Formula	Symmetry	Method	Result
barium lanthanum gold selenide BaLaAuSe3	P21/m, #11	HSE06	computed electronic band gap 1.41 eV
cesium beryllium iodide CsBeI3	C2/m, #12	r²SCAN+rVV10	effective electron mass in the b direction 0.77 mₑ; electron mass 22° off the ab-plane normal 1.2 mₑ; conduction-band effective mass at 4° from [10−1] 2.3 mₑ